First-principles data

trigonal barium disilicide by LDA -> calculated band gap 0.00 eV; vs measured: BaSi2 (orthorhombic): band gap 1.3 eV (polycrystal, resistivity vs temperature)
Nb3WS4Se4, sheet, +3% uniaxial strain in its plane, at right angles to a shortest lattice vector by LDA -> density of states within about 0.2 eV of the Fermi level 0.637 states/eV per atom, energy relative to the unstrained cell 8.329 meV/atom, uniaxial stress, positive in tension 2.973 N/m
LaAs3O8 (No. 8) by PBEsol -> electron effective mass 1.35 electron masses
cotunnite-type barium bromide, at 2 GPa by PBEsol (remark: without LO-TO splitting) -> highest zone-center phonon 150 cm⁻¹
Hf2ZrTiO8 (Cm), -2% biaxial strain in the (010) plane by r2SCAN -> electron effective mass 1.04 electron masses
Ba2ZrSnO6 (P4/mmm), P4/mmm order with 67% unlike pairs by PBE -> density 6.519 g/cm³, mean distance to the nearest neighbour 2.268 Å
Cu2PbPAs (P4mm), at 4 GPa by PBE -> density of states within about 0.2 eV of the Fermi level 0.343 states/eV per atom
antiperovskite La3AlC by PBE -> density of states within about 0.2 eV of the Fermi level 0.789 states/eV per atom
PbZrO3 (lead zirconate) (No. 99), -1.5% (001) biaxial strain by PET-MAD-S 1.6 (machine-learned potential) -> lowest optical phonon at the zone centre (negative if imaginary) -47.28 cm⁻¹
RuCo3Si8 (No. 12), at 4.5 GPa by GFN1-xTB (tight binding) -> volume 14.0 Å³ per atom
CdPb4Se5 (No. 119) by PBE+D3(BJ) (remark: doubtful: it includes the strain energy of another functional's geometry) -> formation energy -0.32 eV per atom
CdMgCl4, sheet, +0.8% biaxial strain in its plane by PBE -> mean distance to the nearest neighbour 2.566 Å, height between the outermost atoms 2.824 Å, shortest distance from Cl to its first shell of neighbours 2.542 Å, longest distance from Cl to its first shell of neighbours 2.676 Å